LDA run on perovskite BaZrO3 with 1 Mg for Zr and 2 Ta for Zr in 8 formula units, lowest arrangement found, stress-free, space group P4/m, pseudocubic axes a ≤ b ≤ c, single domain at 0 K and fixed strain (remark: the same calculation in r2SCAN+rVV10 missed its lab check) finished: mean zero-frequency dielectric permittivity ε(0) = 48.6, zero-frequency relative permittivity along a = 50.3, static dielectric constant along b = 50.3, static relative permittivity along the c axis = 45.4